- trigonal Au2Cu2InSn3 (No. 156): DFT (PBEsol) (remark: doubtful: the cell and its end members may not have kept one structure) alloy formation enthalpy from the P-3m1 parent compounds AuCuSn2 and AuCuIn2 -9.524 meV per atom